Task: estimate the r2SCAN on r2SCAN+rVV10 geometries result for one He atom in a-CaMgSi2O6 (at one cell's bottleneck, centred 1.92 Å from the nearest atom of the undisturbed glass, closest contact He to Ca 2.14 Å) (remark: not checked against measurements; a learned potential made the glass; bonds of the glass change; what the saddle joins is unconfirmed; the barrier is only a lower bound for its path).
Answer: energy barrier for permeation from the gas phase to the highest saddle point on the most favourable path through the glass 0.94 eV and E_a for diffusion (highest transition state on the easiest route through the glass vs. the most stable site) 0.81 eV

Q: What does GGA-PBEsol give for a coherent, periodic multilayer of rock-salt-type MgO and ZnO with layers parallel to (001) (1 and 1 cation planes in turn, stress-free) (remark: not checked against measurements)?
A: The energy ΔE relative to a phase-separated mixture of 0.5 MgO (B1) and 0.5 ZnO (B4) is 95.8 meV per formula unit.

Q: What does r2SCAN on r2SCAN+rVV10 geometries give for an unsupported 6-cation-layer (111) slab cleaved from ferroelectric o-ZrO2 (Pca21) (polar axis c, with 1 × (OH⁻ added on the positive face and H⁺ added on the negative face), doped with 1 Si for Zr per 46 Å² cell, dopants in the outermost cation layer at the polarization's negative face) (remark: the same calculation in r2SCAN+rVV10 missed its lab check; includes a lasting rearrangement of the host)?
A: The energy of segregation from the middle of the slab (negative if exothermic) is -1.352 eV per Si.

Task: estimate the DD-PBE0 on HSE06 geometries result for a Cr_B center in c-boron nitride (charge -2, spin 5/2, about Td symmetry, nucleus: N with 4 B at 1.53 to 1.58 Å, 4.0 Å from the atom with the most spin, mean of 12 alike).
Answer: isotropic ¹⁴N hfcc 2.03 MHz, dipolar hyperfine coupling T of ¹⁴N (A∥ = A_iso + 2T) 0.15 MHz, ¹⁴N quadrupole coupling constant e²qQ/h -0.63 MHz and ∫(ρ↑ − ρ↓) dV over the atom's Voronoi cell 0.010 electrons